First-principles data

With DFT (r2SCAN), we obtain for Co1 Ge2 (space group Cmce) an E_f of -0.01 eV atom⁻¹. Calculations on Al5 Cr1 Ru6 (space group Cmmm) with DFT (r2SCAN) yield an E_f of -0.60 eV atom⁻¹. With DFT (r2SCAN), we obtain for ordered Hf0.5Zr1.5Ge (space group Fmm2) an E_f of -0.78 eV atom⁻¹. Calculations on Mg3Ga2 (space group P4/mbm) with DFT (r2SCAN) yield an E_f of -0.12 eV atom⁻¹. Calculations on Ba6 I2 S1 Te3 (space group C2/m) with r2SCAN+rVV10 yield an E_f of -2.00 eV atom⁻¹. Calculations on La1 Mg1 Si2 (space group I41/amd) with DFT (r2SCAN) yield an E_f of -0.63 eV atom⁻¹. With r2SCAN+rVV10, we obtain for Ba3 Br1 O2 (space group P21/m) an E_f of -2.51 eV atom⁻¹. With DFT (r2SCAN), we obtain for As1 Ba2 Co4 Ge3 (space group Amm2) an E_f of -0.41 eV atom⁻¹.